First-principles data

Task: estimate the DFT-PBE result for a (010)-oriented surface of monoclinic LiMg₂Sn intermetallic in Cm (slab thickness = 10.0 Å).
Answer: E_vac − E_F 3.25 eV